When an O atom (bonded to 1 In, 1 Ga and 1 Zn; 2.56 Å from the defect) at an O vacancy (charge +2; the missing O was bonded to 2 Ga and 1 Zn; nearest metals Ga at 2.3 Å, Zn at 2.4 Å, Ga at 2.4 Å, Ga at 3.1 Å and In at 3.5 Å) in non-crystalline InGaZnO4 is calculated with LAK on r2SCAN geometries (remark: such values missed their lab check; a learned potential made the glass), the ¹⁷O quadrupolar coupling constant C_Q is 4.79 MHz.
We ran r²SCAN on cubic AlAs [F-43m] (shear plane (111), shear direction [11-2], remaining stresses zero) and found that its length of the most stretched Al–As bond at 17.5% shear strain is 2.477 Å, its length of the most stretched Al–As bond at 21% shear strain is 2.485 Å, its length of the most stretched Al–As bond at 24.5% shear strain is 2.493 Å, its length of the most stretched Al–As bond at 28% shear strain is 2.502 Å, its length of the most stretched Al–As bond at 31.5% shear strain is 2.512 Å and its length of the most stretched Al–As bond at 35% shear strain is 2.522 Å.
When an M-phase (P21/c) ZrO2 (111) film with 5 layers of metal ions and vacuum on both sides (with 1 adsorbed NH3 per face in a 49 Å² surface unit cell) is calculated with one-shot HSE06 on r2SCAN+rVV10 orbitals and geometries (remark: not checked against measurements; sensitive to the arrangement of H; the k-mesh can miss a band edge), the depth of the bulk conduction band minimum below the mean vacuum level of the two faces is 1.48 eV.
When Er-doped wurtzite AlN with Er on 16.7% of cation sites (stress-free, Al40Er8N48 SQS supercell, one configuration, monodomain) is calculated with r²SCAN (remark: not checked against measurements), the piezoelectric coefficient e33 is 1.74 C m⁻², the piezoelectric coefficient e31 is -0.69 C m⁻², the piezoelectric coefficient e15 is -0.34 C m⁻² and the e31,f is -1.39 C m⁻².